Simulation summary

According to DFT (PBE), CaGeSi (R3m) has a lattice constant a of 3.923 Å, a lattice constant c of 15.83 Å, a density of 3.325 g/cm³, a mean distance to the nearest neighbour of 2.694 Å and a shortest distance between two atoms of 2.496 Å.
At the DFT (PBE) level, O4TiV (I-4m2, #119) shows a volume of 11.3 Å³ per atom.